{"formula": "Na1 O2 Rb1 Zn1", "sg": "I4mm", "xc": "N12", "lowest optical phonon frequency at Γ (imaginary shown as negative) [cm^-1]": -114.1}
{"formula": "Al1 P1 Se1 Zn1", "sg": "R3m", "case": "+2.4% (0001) biaxial strain, out-of-plane dimension fixed", "xc": "GGA-PBEsol", "lowest optical phonon frequency at Γ (imaginary shown as negative) [cm^-1]": 79.80}
{"formula": "Ti2V2C3", "sg": "I4/mmm", "xc": "PET-OMat-S (machine-learned potential)", "lowest optical phonon frequency at Γ (imaginary shown as negative) [cm^-1]": 227.0}
{"formula": "Al1 Au2", "sg": "C2/m", "xc": "r²SCAN", "lowest optical phonon frequency at Γ (imaginary shown as negative) [cm^-1]": 49.28}
{"formula": "Al6 Ge2 Pd1", "sg": "P-62m", "xc": "GGA-PBEsol", "lowest optical phonon frequency at Γ (imaginary shown as negative) [cm^-1]": 46.58}
{"formula": "Ti3Se2S4", "sg": "C2/m", "xc": "rVV10", "lowest optical phonon frequency at Γ (imaginary shown as negative) [cm^-1]": 92.00}
{"formula": "Mo1 Si2", "sg": "P4/mmm", "case": "lattice fixed to that of FeSi2", "xc": "SevenNet-l3i5 (machine-learned potential)", "lowest optical phonon frequency at Γ (imaginary shown as negative) [cm^-1]": 190.4}
{"formula": "Na4 P2 Ra1", "sg": "R-3m", "case": "uniaxial strain ε = -3% along [1-100]", "xc": "GGA-PBEsol", "lowest optical phonon frequency at Γ (imaginary shown as negative) [cm^-1]": 52.65}
{"formula": "Rb2MoCl4Br2", "sg": "I4/mmm", "xc": "GGA-PBEsol", "lowest optical phonon frequency at Γ (imaginary shown as negative) [cm^-1]": 25.58}
{"formula": "Cd2 Mg1 Se3", "sg": "Cmc2_1", "case": "+1% (001) biaxial strain", "xc": "HSE", "lowest optical phonon frequency at Γ (imaginary shown as negative) [cm^-1]": 41.43}
{"formula": "Au1 Cd1 Ni2", "sg": "P4/mmm", "case": "uniaxially strained by +1% along [100], zero transverse strain", "xc": "r²SCAN", "lowest optical phonon frequency at Γ (imaginary shown as negative) [cm^-1]": 82.23}
{"formula": "Ir2 Mg4 Sc3 Y1", "sg": "Amm2", "case": "-2.25% (010) biaxial strain", "xc": "PET-OMAD-S (machine-learned potential)", "lowest optical phonon frequency at Γ (imaginary shown as negative) [cm^-1]": 97.09}